[r2SCAN+U] FeLi₄O₄ in P-1: effective mass of electrons = 3.40 m_0
[DFT-r2SCAN] Ca₂CmNbO₆ in Pc: effective mass of electrons = 3.10 m_0
[r2SCAN+rVV10] Br₄NaZr in P2/m: effective mass of electrons = 3.00 m_0
[DFT-r2SCAN] HO₆RbV₂ in C2/c: effective mass of electrons = 4.80 m_0
[DFT-r2SCAN] PbGaIO6 in P312: effective mass of electrons = 0.55 m_0
[DFT-r2SCAN] BiO₃Y₃ in C2/m: effective mass of electrons = 2.00 m_0
[DFT-r2SCAN] N₂S₂SeY₄ in C2/m: effective mass of electrons = 1.10 m_0
[r2SCAN+rVV10] C10H6CoN6NaO8 in P-1: effective mass of electrons = 9.10 m_0
[DFT-r2SCAN] O₈P₂ScSr in C2/m: effective mass of electrons = 1.60 m_0
[DFT-r2SCAN] H₃NO₆Ra₂ in P-62m: effective mass of electrons = 7.60 m_0
[DFT-r2SCAN] Bi₂O₇Se in P1: effective mass of electrons = 9.00 m_0
[r2SCAN+rVV10] C₅H₁₁O₆P in P-1: effective mass of electrons = 1.30 m_0
[r2SCAN+rVV10] Br₆NaPuTl in P-31c: effective mass of electrons = 40.00 m_0
[DFT-r2SCAN] Ac₂IKO₈ in P2/m: effective mass of electrons = 0.78 m_0
[r2SCAN+rVV10] Br₄CsNa₂Rb in P2/m: effective mass of electrons = 0.37 m_0
[DFT-r2SCAN] α-quartz SiO2 in P3221: effective mass of electrons = 0.50 m_0 [experiment: SiO2 (amorphous): electron mass = 0.5 m_e (film, tunnelling effective mass, thermally grown thin oxide, Fowler-Nordheim tunnelling)]